{"compound": "aqueous scission of the titanium–oxygen bond in Ti(OH)F2-OTi(OH)3 (a molecular model for TiO2) by HF in the presence of H3O⁺", "system": "microsolvated by 3 additional H2O, c(preassociated etchant) = 1 mol/L, entering ligand first adds to the metal center", "method": "r2SCAN-D4/SMD//B3LYP-D4", "remark": "this method missed its lab check; includes the metal's uptake of water; the metal may hold too few waters; forms with a further bridge, which can be much lower, were left out", "Gibbs free energy of the reactant complex relative to the separated reactants at 25 °C [kJ/mol]": -43.1, "ΔG‡(TS1) vs. separated reactants (Ti–F formation + H transfer, 25 °C) [kJ/mol]": -19.5, "Gibbs free energy at 25 °C of intermediate Int1 (after the metal binds a new ligand other than water, before bond cleavage) referenced to the infinitely separated reactants [kJ/mol]": -79.1, "free energy at 25 °C of the second activated complex (2 hydrogen transfers) relative to the sum of the individual reactant free energies [kJ/mol]": -44.1, "Gibbs energy of the 2nd intermediate with respect to the infinitely separated reactants at 25 °C (bond retained, new group other than water coordinated to the metal) [kJ/mol]": -52.1, "G(TS3, Ti-O breaking) − ΣG(isolated reactants) at 25 °C [kJ/mol]": -23.6}
{"compound": "aqueous conversion of [Zr(C2H5O2)(OH)(H2O)5]²⁺ (distorted capped octahedral, singlet, ligand bound by 1 alcohol O, protonated at alcohol O) to [Zr(C2H5O2)(OH)(H2O)4]²⁺ (octahedral, singlet, ligand bound by 1 alcohol O, protonated at alcohol O)", "system": "balanced by liquid water; ligand, in any protonation state: ethylene glycol", "method": "PBE0-D3(BJ)/SMD//B3LYP-D4 with no outer waters", "remark": "not checked against measurements", "standard free energy change ΔG° at 25 °C [kJ/mol]": -6.9}
{"compound": "Ni3Si (trinickel silicide)", "space_group": "Pm-3m", "system": "Hf diffusing by the vacancy mechanism, initial configuration Hf on Ni site plus V(Ni), ground-state pair has Hf shifted to the Si site", "method": "PBEsol on r2SCAN geometries", "remark": "the same calculation in r2SCAN missed its lab check; an upper bound", "activation energy of diffusion at a fixed vacancy concentration [eV]": 0.72}
{"compound": "wurtzite gallium mononitride", "system": "In–Fe defect pair (In_Ga–Fe_Ga), charge 0, spin 5/2, about Cs symmetry, nucleus: Ga with 4 N at 1.93 to 1.96 Å, 3.22 Å from the atom with the most spin, mean of 2 alike", "method": "HSE06", "remark": "the isotropic part lacks core polarization", "⁶⁹Ga isotropic hyperfine coupling [MHz]": 5.27, "Ga-69 dipolar hyperfine constant A_dip (A∥ = A_iso + 2A_dip) [MHz]": 1.16}
{"compound": "β-Ga2O3 (C2/m) with substitutional Lu_Ga at a concentration of 1.6×10²¹ cm⁻³ (4.17% of Ga sites)", "system": "periodically repeated neutral dopants, site with 6 O neighbors and point symmetry m, r2SCAN lattice constants of the pristine host, no SOC", "method": "HSE06 on r2SCAN geometries", "remark": "this method missed its lab check", "computed bandgap shift upon doping, measured between the host-like band edges [eV]": 0.150}
{"compound": "vitreous GeS2", "system": "reaction S-S + H2 → S-H + H-S of one molecule with one S-S bond, at one 2.05 Å bond picked for a low transition state and as typical, with the attacked S bonded to 1 S and 1 Ge, and the leaving S to 1 S and 1 Ge at an angle of 100° to the bond", "method": "PBE0-D3(BJ) on r2SCAN+rVV10 geometries", "remark": "barely checked against measurements; a learned potential made the glass; other bonds change too; probably about 0.2 eV too low, to judge by coupled cluster on molecules; includes a lasting rearrangement of the glass", "reaction barrier measured from the free molecule and the empty glass [eV]": 2.23}
{"compound": "OH-terminated α-cristobalite SiO2(101) with 4.9 single Si-OH groups per nm²", "system": "band of the torsion of OH bonded to Si (mixed with the bend of OH bonded to Al; one mode per cell) at the reacting site before the step Al-O-H* + Hf(NMe2)4 → Al-O-Hf(NMe2)3* + HNMe2 (earlier: AlMe3 monomer binds at O-H and loses Me as CH4, then H2O replaces the grafted group's Me with OH, releasing CH4 (twice)), 1.6 nm² surface cell", "method": "r2SCAN+rVV10", "remark": "such values missed their lab check in r2SCAN+rVV10", "ω_harm [cm⁻¹]": 911}
{"compound": "reaction MoCp2Cl2(g) + 10/3 O3(g) → Mo(s) + Cl2(g) + 10 CO(g) + 5 H2(g)", "method": "RPBE//rev-vdW-DF2", "remark": "this method missed its lab check, putting depositions too far uphill", "electronic energy change of the reaction, ΔE [eV]": -12.11, "ΔrG at 200 °C, pi = 1 bar for every gas [eV]": -21.80, "ΔrG at 300 °C, pi = 1 bar for every gas [eV]": -23.53, "ΔrG at 400 °C, pi = 1 bar for every gas [eV]": -25.26}